Calculated properties

Within r2SCAN+rVV10, SrSn2As2 [#166] is found to have a ΔEf of -0.7 eV/atom.